DFT results

According to DLPNO-CCSD(T)/CBS//B3LYP-D4 plus ωB97M-V/SMD solvation, the conversion of Br₂ and GaCl₂(PH₂)(H₂O) to PH₂Br and GaBrCl₂(H₂O) in an aqueous medium (purely implicit solvation in pure water, undissociated molecules at 1 M) (remark: checked against only a few measurements) has a Gibbs free energy of reaction at 25 °C of -185.3 kJ mol⁻¹.
At the ωB97M-V/SMD//B3LYP-D4 level, the aqueous reaction SiF(NHSiH3)3 + H2O2 → SiH3(NH2) + SiF(OOH)(NHSiH3)2 (undissociated molecules at 1 mol/L in pure water, no explicit solvent) (remark: checked against only a few measurements) shows a Gibbs free energy of reaction at 25 °C of -10.2 kJ mol⁻¹ and an electronic energy difference ΔE_el (products minus reactants) of -5.3 kJ mol⁻¹.
At the DLPNO-CCSD(T)/CBS//B3LYP-D4 plus ωB97M-V/SMD solvation level, the conversion of SiF(NH₂)₂(NHSiH₃) and H₂O to SiH₃(NH₂) and SiF(OH)(NH₂)₂ in an aqueous medium (purely implicit solvation in pure water, undissociated molecules at 1 M) (remark: checked against only a few measurements) shows a Gibbs free energy of reaction at 25 °C of -38.2 kJ mol⁻¹.
According to ωB97M-V/SMD//B3LYP-D4, the formation of Ga(OH)₃(H₂O) and ZnF(OH)(H₂O)₂ from HF and Zn(OH)(OGa(OH)₂(H₂O))(H₂O)₂ in aqueous solution (purely implicit solvation in pure water, undissociated molecules at 1 M) (remark: checked against only a few measurements; the continuum hydrates HF too weakly) has a Gibbs free energy of reaction at 25 °C of 10.8 kJ mol⁻¹ and an electronic energy difference ΔE_el (products minus reactants) of 43.4 kJ mol⁻¹.
At the r2SCAN-D4/SMD//B3LYP-D4 level, the aqueous reaction H11N7Si4 (SMILES N[Si]12N[SiH]3N[SiH](N[SiH](N3)N1)N2) + H3PO4 → H14N7O4PSi4 (SMILES N[SiH]1N[SiH]2N[SiH](N1)N[Si](N)(OP(=O)(O)O)N2) (purely implicit solvation in pure water, undissociated molecules at 1 M) (remark: checked against only a few measurements) shows a Gibbs free energy of reaction at 25 °C of -142.7 kJ mol⁻¹.
According to ωB97M-V/SMD//B3LYP-D4, the formation of Ga(OH)₂(NH₂)(H₂O) and Ga(OH)₃(H₂O) from NH₃ and Ga(OH)₂(OGa(OH)₂(H₂O))(H₂O) in aqueous solution (purely implicit solvation in pure water, undissociated molecules at 1 M) (remark: checked against only a few measurements) has a Gibbs free energy of reaction at 25 °C of -2.6 kJ mol⁻¹ and an electronic energy difference ΔE_el (products minus reactants) of 7.1 kJ mol⁻¹.
At the r2SCAN-D4/SMD//B3LYP-D4 level, the reaction Si(OH)₂(CH₃)(OSi(OH)₃) + HF = SiF(OH)₂(CH₃) + Si(OH)₄ (aqueous, as written) (purely implicit solvation in pure water, undissociated molecules at 1 M) (remark: checked against only a few measurements; the continuum hydrates HF too weakly) shows a Gibbs free energy of reaction at 25 °C of -37.4 kJ mol⁻¹.
At the DLPNO-CCSD(T)/CBS//B3LYP-D4 plus ωB97M-V/SMD solvation level, the aqueous reaction H2O + Si(OH)3(OSi(OH)3) → Si(OH)4 + Si(OH)4 (undissociated molecules at 1 mol/L in pure water, no explicit solvent) (remark: checked against only a few measurements) shows a Gibbs free energy of reaction at 25 °C of 1.7 kJ mol⁻¹.